compound & space group & theory & cell volume per atom [Å³ per atom] \\
\hline
rhombohedral Zr$_2$CSn & R$\bar{3}$m, rhombohedral & vdW-DF2 & 20 \\